First-principles data

InGaZnO4 quenched into the amorphous state at 270 K ps⁻¹, O atom (of a hydroxyl; neighbours Zn at 1.94 Å (which has 4 O), Ga at 2.13 Å (5 O), In at 2.39 Å (6 O); H at 0.991 Å; 0.99 Å from the defect) at interstitial H (charge -1; as a hydroxyl; nearest metals Zn at 2.1 Å, Ga at 2.3 Å, Ga at 2.5 Å, In at 2.9 Å and In at 3.2 Å) by HSE06 on r2SCAN geometries (remark: such values missed their lab check; a learned potential made the glass; metals trap two of the electrons, and in HSE06 such forms are almost never as stable as charge +1; includes a lasting rearrangement of the glass; the sign means little, as η is near 1) => oxygen-17 quadrupolar coupling C_Q 4.84 MHz, electric field gradient asymmetry parameter 0.79